Compound	Space group	Case	Functional	Remark	Result
AuPbAs	P3m1	-	PET-OMAD-S (machine-learned potential)	without LO-TO splitting	highest phonon wavenumber at q = 0 (without LO–TO splitting) 160 cm⁻¹
InAl3As4	P3m1	on the lattice of InAl3P4	GLLB-SC	-	calculated min. direct gap 2.337 eV
AlGa2PAs2	P3m1	+1.5% biaxial strain in the (0001) plane, other dimensions held	PET-OMat-S (machine-learned potential)	-	elastic strain energy 5.316 meV atom⁻¹; avg. in-plane stress (+ = tension) 2.398 GPa
SnGaMg4	P4/mmm	-	r²SCAN	-	near-Fermi-level density of states (DOS, window half-width ≈ 0.2 eV) 0.346 states/eV per atom